Calculated properties

The (001) surface of KCo4Te4 [Amm2] was studied in r²SCAN (remark: may be polar), where its surface energy equals 0.26 J/m2.

Within r²SCAN, Zr4SeS3 [P-6m2] is found to have a net magnetic moment of 0.00 μB/atom.

Within PBEsol, TaCu3 [P4/mmm] is found to have a bulk modulus of 176 GPa.

ordered Rb0.5K0.5Ni2CoO6 [C2/m] was studied in r²SCAN+U, where its net magnetic moment equals 0.00 μB/atom.